DFT results

WMo3S8 (Pmm2)
functional: r2SCAN+rVV10
remark: doubtful: it includes the strain energy of another functional's geometry
formation energy: -1.03 eV per atom

MoNb2N3 (P-3m1)
functional: MACE-MPA-0 (machine-learned potential)
remark: doubtful: it relaxed to a cell whose proportions differ from the given one's by over 8%
volume: 10.9 Å³ per atom